DFT results

Within PBEsol, trigonal FeCaRbCsH6 (P3m1, No. 156) is found to have a G_Hill of 10.19 GPa, an aggregate Young's modulus Y (VRH) of 25.20 GPa, an elastic stiffness c11 of 26.91 GPa, an elastic stiffness c12 of 9.27 GPa and an elastic stiffness c13 of 1.02 GPa.
trigonal AlGa3Se3S (P3m1, No. 156) (under 4.5 GPa pressure) was studied in rMGGAC, where its strong-absorption edge at α = 10 × 10⁴ cm⁻¹ equals 3.522 eV, its reflectivity R(λ = 589 nm) equals 21.45 %, its refractive index n (λ = 589 nm) equals 2.726, its 589 nm extinction coefficient equals 0.000, its refractive index n (λ = 193 nm) equals 2.590 and its 193 nm extinction coefficient equals 2.374.
RaAgSF (P4/nmm) was studied in TASK, where its hole effective mass mh* harmonically averaged over directions equals 1.026 m0.
orthorhombic BiBa4I5 (Immm, No. 71) (sheared by +3.38% between the [010] and [001] axes) was studied in PBEsol, where its hole effective mass mh* harmonically averaged over directions equals 0.504 m0, its strain energy Es equals 0.667 meV per atom and its shear stress τ equals 0.134 GPa.
Within PBEsol, hexagonal CrC2 (P6/mmm, No. 191) (in the unit cell of CrB2) is found to have an orbital moment m_orb of the most strongly magnetic element of -0.026 μB.
tetragonal Al3V4 (I4/mmm, No. 139) was studied in PET-OMAD-S (machine-learned potential), where its formation enthalpy equals -0.2 eV atom⁻¹.
Within PBEsol, cubic NiGe (P2_13, No. 198) (ε_[111] = -2%, uniaxial) is found to have a strain energy Es of 2.219 meV per atom and a uniaxial normal stress (compression negative) of -2.509 GPa.
Within SevenNet-0 (machine-learned potential), CaInAsSe (R3m) is found to have a lowest optical-branch frequency at the BZ center (negative for an imaginary mode) of 37.60 cm-1.